Computed values

the gas-phase dissociative electron attachment e⁻ + Hf(NH2)2(NMe2)2 → Hf(NH2)2(NMe2)⁻ + NMe2 by PBE0-D3(BJ)//ωB97X-D3(BJ) (remark: not checked against measurements) => thermochemical threshold energy at 0 K 3.73 eV
orthorhombic Zr3N4 by rev-vdW-DF2 (remark: not checked against measurements) => harmonic free energy of formation at 200 °C (from solid Zr and N2 gas at 1 bar) -1.460 eV/atom, harmonic free energy of formation at 300 °C (from solid Zr and N2 gas at 1 bar) -1.406 eV/atom, harmonic free energy of formation at 400 °C (from solid Zr and N2 gas at 1 bar) -1.353 eV/atom
elementary step Ta(CH3)(NH3)Cl2(ad) → Ta(NH3)Cl2(ad) + CH3(ad) on ε-TaN(10-11) terminated by N atoms by rev-vdW-DF2 (remark: this method puts whole depositions too far uphill) => reaction energy (each species adsorbed separately) -0.44 eV
gaseous Bi(SH)⁻, doublet, anion of: (sulfanyl)bismuth by ωB97X-D3(BJ) => Hirshfeld charge on the Bi atom -0.62 e, Hirshfeld charge on the sulfanyl ligand -0.38 e, Hirshfeld spin population on the Bi atom 0.92, Hirshfeld spin population on the sulfanyl ligand 0.08
pristine (100) surface of TiN, reaction RuCp2 → C10H9Ru* + H* (by C-H scission, on the surface's metal atoms; RuCp2 = bis(cyclopentadienyl)ruthenium) at a full inhibitor layer of pyridine (bound by pyridine → C5H4N* + ½ H2; 4.5 per nm²), less one molecule per cell,, 1.78 nm² supercell, gas pressure 10 Pa by transition-state theory on optB88-vdW//r2SCAN+rVV10 (remark: not checked against measurements; a higher saddle may lie on the way; from a constrained structure, not a true saddle; other bonds change too; the inhibitors move aside, over an unknown barrier; with estimated vibrations) => Arrhenius activation energy of the reaction from the adsorbed state (250 °C) 3.29 eV, log10 of the rate constant of the reaction from the adsorbed state in s⁻¹ (250 °C) -18.9, log10 of the reverse rate constant in s⁻¹ (250 °C) -1.9, log10 of the reaction probability per collision (250 °C) -29.4
AlMe2Cl adsorbed on hydroxylated rutile SnO2(110), with 4.7 terminal OH and 4.7 bridging OH per nm², adsorbed as the whole molecule, 0.78 per square nanometre by r2SCAN+rVV10 (remark: not checked against measurements; depends on the slab's thickness; counts from the monomer, though the vapour can be largely dimers; at best metastable, as a reacted form is lower in r2SCAN+rVV10; a bond of the surface opens) => adsorption energy (negative if bound) -1.87 eV
reaction of H2O2 with Si(OSiH3)(OH)2–OSiH3 (model compound for SiO2) in water that cleaves the Si–O linkage but not the reagent's O–O bond, explicit solvation by 3 further H2O, 1 mol dm⁻³ etchant, by an associative mechanism by r2SCAN-D4/SMD//B3LYP-D4 (remark: this method missed its lab check; the change with temperature is unreliable) => log10 of the Eyring rate per bond in s⁻¹ (80 °C, 1 mol/L of etchant) -0.3
the reaction NO* → N* + O* on Si-terminated hexagonal MoSi2(10-11) by rev-vdW-DF2 (remark: this method missed its lab check) => activation barrier from the adsorbed reactant 0.08 eV
one Mo atom on a free-standing 1H-WS2 sheet with a WS3 vacancy complex cut from the top side, three S neighbours of the missing W being absent, at its most stable site by r2SCAN+rVV10 => height above the sheet's mid-plane -0.09 Å, Bader charge of Mo 0.83 e, Hirshfeld moment of Mo 0.00 μB, net spin moment 0 μB, shortest Mo-S distance 2.36 Å, shortest Mo-W distance 3.06 Å
splitting of a free MoCl4(NH2) molecule into neutral MoCl3(NH2) and Cl fragments by ωB97M-V//ωB97X-D3(BJ) (remark: not checked against measurements) => bond dissociation energy at 0 K 2.33 eV
the aqueous cleavage of the Ge-Ge bond of GeH2(GeH3)-GeH3 (a cluster model of germanium) by HF, 3 further explicit waters, etchant at 1 mol/L, direct path with no adduct by ωB97M-V/SMD//B3LYP-D4 (remark: this method missed its lab check; ωB97M-V's barriers for Ge and SiGe are far above those from measured etch rates) => gas-phase electronic part of the Gibbs energy barrier at 25 °C 153.8 kJ/mol, continuum solvation part of the Gibbs energy barrier at 25 °C -34.0 kJ/mol, zero-point part of the Gibbs energy barrier at 25 °C -7.9 kJ/mol, thermal enthalpy part of the Gibbs energy barrier at 25 °C 2.6 kJ/mol, entropic (-TΔS) part of the Gibbs energy barrier at 25 °C 45.3 kJ/mol
gas-phase dissociative electron attachment e⁻ + Si(nPr)(OMe)2 → Si(nPr)(OMe)⁻ + OCH3 by B2GP-PLYP-D3(BJ)//ωB97X-D3(BJ) (remark: not checked against measurements) => thermochemical threshold energy at 0 K 3.29 eV
bare CoSi2(111), ending in a Si-Co-Si trilayer, surface Si atom (bonded to 3 Co and 2 Si, and to 2 O of the adsorbate; 0.1 Å above the adsorbate-free surface's top heavy atom) beside intact adsorbed O3, coverage 0.91 per nm² by r2SCAN ΔSCF on r2SCAN+rVV10 geometries (remark: its lab check passed, but had no case like this; at best metastable, as a reacted form is lower) => core-level Si 2p3/2 binding energy (from the Fermi level, calibrated to one measured line) 100.36 eV, core-level Si 2p3/2 binding-energy shift (relative to the substrate's own line) 0.97 eV, initial-state part of the Si 2p3/2 shift (relative to the substrate's own line) 0.78 eV, final-state (screening) part of the Si 2p3/2 shift (relative to the substrate's own line) 0.19 eV
isolated slab with 6 metal-atom layers built from bulk P42/nmc ZrO2 in the (001) orientation, indices based on a 3.6 × 3.6 × 5.2 Å unit cell, +3% in-plane biaxial strain, no adsorbates, symmetry imposed by r2SCAN+rVV10 (remark: not checked against measurements) => in-plane stress along the cell's 5.24 Å edge (of the equally strained bulk crystal, positive if tensile) 15.95 GPa, in-plane stress perpendicular to the cell's 5.24 Å edge (of the equally strained bulk crystal, positive if tensile) 15.95 GPa, in-plane shear stress magnitude along the cell's 5.24 Å edge (of the equally strained bulk crystal) 0.02 GPa
Sr-deficient perovskite SrTiO3 with 1 Sr-site vacancy and 2 Sr-site Gd per 4 f.u., lowest in energy of the configurations tested, no applied stress, space group Pm, referred to pseudocubic axes a ≤ b ≤ c by PBEsol on r2SCAN+rVV10 geometries (remark: not checked against measurements) => mean Born effective charge of Ti along a 6.18 e, mean Born effective charge of Ti along b 6.14 e, mean Born effective charge of Ti along c 6.74 e, mean Born effective charge of O along a -2.93 e, mean Born effective charge of O along b -2.94 e, mean Born effective charge of O along c -3.08 e
splitting of RuH(PF2)2(PF3)* into co-products RuH(PF2)2* and PF3* on the (0001) face of ruthenium by rev-vdW-DF2 (remark: this method puts whole depositions too far uphill) => reaction energy (each species adsorbed separately) 0.08 eV
cubic Sc2O3 (Ia-3, No. 206), N–vacancy defect pair (N_O–V_O), charge +1, atom: Sc with 1 N at 1.99 Å and 4 O at 2.02 to 2.14 Å, 2.0 Å from the defect by r2SCAN => Bader charge of Sc (ground state) 1.93 e, change in the Bader charge of Sc (from the perfect crystal) -0.14 e
low-density a-InGaZnO4 (ρ = 5.53 g/cm³), O atom (bonded to 1 In, 2 Ga and 1 Zn; 3.94 Å from the defect) at an O vacancy (charge +2; the missing O was bonded to 2 In and 1 Zn; nearest metals In at 2.2 Å, In at 2.4 Å, Zn at 2.6 Å, Zn at 3.7 Å and Zn at 3.7 Å) by r2SCAN (remark: not checked against measurements; a learned potential made the glass; without the cell's charged background, about 0.2 eV higher per unit of positive charge; with the core hole its sign may differ) => initial-state O 1s binding-energy shift (relative to its element's mean in the defect-free film) 0.14 eV, initial-state O 1s binding-energy shift (relative to the same atom without the defect) 0.20 eV
the gas-phase oxidative addition Rh(C2H4)Cp + H2 → RhH2(C2H4)Cp by r2SCAN-D4//ωB97X-D3(BJ) (remark: the same calculation in ωB97M-V missed its lab check on activation energies) => transition-state enthalpy at 298 K (relative to the separated reactants, singlet path, step 2 of 2) -70.7 kJ/mol
the gas-phase reaction HfCl4 + cyclo[OSiH2OSiH2OSiH2] → Hf(OSiH2OSiH2OSiH2Cl)Cl3, second reactant: a molecular model of a siloxane ring of three Si; surface modeled: silica by ωB97X-D3(BJ) (remark: the new group bends back onto the metal, which a surface may not allow) => reaction entropy at 298 K and 1 bar -149.7 J/(mol K), zero-point contribution to the reaction enthalpy 2.9 kJ/mol
the gas-phase ion-pair formation e⁻ + GeHBr → GeBr⁺ + H⁻ + e⁻ by CCSD(T)//ωB97X-D3(BJ) (remark: not checked against measurements) => thermochemical threshold energy at 0 K 9.36 eV
model SiOCH: methylated a-SiO2, 2.8 Si-CH3 nm⁻², 1.4 OH nm⁻², reaction O-H* + RuCpEt(CO)2 → O-RuEt(CO)2* + CpH (RuCpEt(CO)2 = dicarbonyl(cyclopentadienyl)(ethyl)ruthenium) at a full inhibitor layer of bis(dimethylamino)dimethylsilane (bound by SiMe2(NMe2)2 + H* → SiC4H12N* + C2H7N; 0.7 per nm²), 1.45 nm² periodic slab model by ωB97M-V//r2SCAN+rVV10 (remark: not checked against measurements; one patch of a glass that a learned potential made; the slab may have a lower form) => transition-state energy (relative to the separated reactants) 1.40 eV, activation barrier (from the adsorbed state) 2.15 eV, shift of the transition-state energy by the inhibitor (inhibited less uninhibited surface, each at its best site) 0.58 eV, reaction energy (from the separated reactants to the adsorbed products) 0.93 eV, reaction energy (from the separated reactants to the separated products) 1.98 eV
(110) CuCl, ligand transfer Cl* + CF3COOH → CF3COO* + HCl, which hands CF3COO to a top Cu atom (originally bonded to 3 Cl), in-plane supercell area: 1.60 nm2 by ωB97M-V//r2SCAN+rVV10 (remark: not checked against measurements; the ligand ends on another atom; the whole slab distorted, so it may not be the real surface) => reaction energy (from the separated reactants to the separated products) 0.83 eV
gaseous SiF2(NH2)2, name: diaminodifluorosilane by ωB97M-V without VV10//ωB97X-D3(BJ) (remark: not checked against measurements) => mean static electronic polarizability 6.07 Å³
Si3H8* dissociation to SiH3SiHSiH3* and H* on the Ni/Si-terminated NiSi(111) surface with 2.6 preadsorbed Si atoms per nm², periodic surface cell of 1.16 square nanometres by rev-vdW-DF2 => Si-H distance in the transition state (breaking bond) 1.67 Å, magnitude of the transition state's imaginary frequency (rigid slab) 77 cm-1, net Bader charge on the adsorbate in the transition state -0.05 e, zero-point correction to the forward barrier -0.03 eV
gas-phase reaction ReBr3 → ReBr2 + Br by a collision-limit estimate on ωB97M(2)//PBE0-D3(BJ) (remark: not checked against measurements) => log10 of an upper bound on the high-pressure rate constant in s⁻¹ (200 °C) -13.7, log10 of an upper bound on the high-pressure rate constant in s⁻¹ (300 °C) -8.6, log10 of an upper bound on the high-pressure rate constant in s⁻¹ (400 °C) -5.1
alpha-Al2O3 (R-3c), Ga on Al's site, charge -2, Ga relaxed off the site, no free-carrier scattering, 1e20 defects/cm³, 300 K, relaxation-time approximation by HSE06 (partly with r2SCAN force constants) + T-matrix and Boltzmann transport (remark: the same calculation in r2SCAN missed its lab check on dopants that give free carriers; the defect's scattering is probably a little low; may not be converged in the phonon mesh) => phonon frequency (below which 50% of the heat is carried) 4.1 THz, phonon mean free path (below which 50% of the heat is carried) 40 nm
gas-phase reaction Al(N(CH3)2)Cl2 → AlHCl2 + CH3NCH2 by PBE0-D3(BJ) (remark: not checked against measurements) => reaction enthalpy at 298 K 193.1 kJ/mol, reaction entropy at 298 K and 1 bar 170 J/(mol K)
rhodium thermal ALD on Rh(111), metal precursor [RhCl(PF3)2]2, co-reactant B2H6, doses: 10 Pa for 2 s then 100 Pa for 10 s, with 5 s purges by a mean-field microkinetic model on RPBE//rev-vdW-DF2 (worse than guessing on published processes) (remark: this model missed its lab check; saturation is unsure, as dense layers rebuild the surface; unlimited, CVD-like growth from an endless supply of gas) => net Rh growth per cycle (100 °C) 43 atoms/nm², net Rh growth per cycle (200 °C) 74 atoms/nm², net Rh growth per cycle (300 °C) 75 atoms/nm², net Rh growth per cycle (400 °C) 85 atoms/nm²
wet-etch step in which NH3 in water breaks the Si-O bond of the SiO2 cluster model SiF3-OSiH3, explicit solvation by 3 further H2O, 1 mol dm⁻³ etchant, by an associative mechanism by r2SCAN-D4/SMD//B3LYP-D4 (remark: this method missed its lab check) => Gibbs energy of the fourth transition state relative to the separated reactants (Si-O breaks, 25 °C) 19.4 kJ/mol, Gibbs energy of the product complex relative to the separated reactants (25 °C) -4.1 kJ/mol
Ga2O3 (amorphous), Ga atom (bonded to 5 O and 1 H; to 5 O without the defect; 2.08 Å from the defect) at an O vacancy holding two H (charge 0; as two H on metals; the missing O was bonded to 3 Ga; nearest metals Ga at 1.7 Å, Ga at 1.9 Å, Ga at 2.1 Å, Ga at 2.9 Å and Ga at 3.2 Å) by r2SCAN (remark: not checked against measurements; a learned potential made the glass; with the core hole its sign may differ) => initial-state Ga 1s binding-energy shift (relative to its element's mean in the defect-free film) 0.12 eV, initial-state Ga 1s binding-energy shift (relative to the same atom without the defect) 0.21 eV
W(CH3)6* → W(CH2)(CH3)5* + H* on the Si-terminated tetragonal WSi2(112) surface by harmonic transition-state theory on RPBE//rev-vdW-DF2 (remark: only an estimate, as no saddle converged; the reactant is unbound in this method, so this means little) => log10 of the forward rate constant in s⁻¹ (200 °C) 1.4, log10 of the forward rate constant in s⁻¹ (300 °C) 3.1, log10 of the forward rate constant in s⁻¹ (400 °C) 4.3